DFT results

Compound  Symmetry  Case  Functional  Cleavage energy [J/m2]
β-gallium monosulfide  P6_3/mmc  2D slab, 1 ML  PBE+D3(BJ)  0.3